First-principles data

Task: estimate the r2SCAN result for a Ga atom (bonded to 4 O; 3.70 Å from the defect) at an O vacancy (charge +2; the missing O was bonded to 3 In and 1 Ga; nearest metals In at 2.2 Å, Ga at 2.2 Å, In at 2.4 Å, In at 2.9 Å and Zn at 3.5 Å) in InGaZnO4 (amorphous) (remark: not checked against measurements; a learned potential made the glass; without the cell's charged background, about 0.2 eV higher per unit of positive charge; with the core hole its sign may differ).
Answer: ΔEB(Ga 1s, initial state) with respect to the pristine-film Ga average -0.40 eV and Ga 1s BE shift (initial state only, same atom, defective minus pristine) -0.14 eV